PBEsol+D3(BJ) run on Cs3RbLi2In2Cl12 (R3m) (remark: doubtful: it includes the strain energy of another functional's geometry) finished: mixing energy relative to Cs₂LiInCl₆ and Rb₂LiInCl₆ in the R3̄m structure = 0.685 meV atom⁻¹